DFT results

With HSE06 ΔSCF on r²SCAN+rVV10 geometries, we obtain for a C atom (in C4H8O; bonded to 2 H and 2 C; one of 2 alike) of reacted butanal (inserted into a surface Si-O bond) on amorphous SiO2 bearing 4.1 fluorine atoms per square nanometer (θ = 0.69 nm⁻²) (remark: not checked against measurements; one small patch, and a learned potential made the glass; the surface is metastable, as it has a lower form; other products may be lower) a core-level C 1s binding-energy shift (relative to C bonded to 2 H and 2 C in gaseous butanal, a mean over 2 such atoms) of -0.65 eV.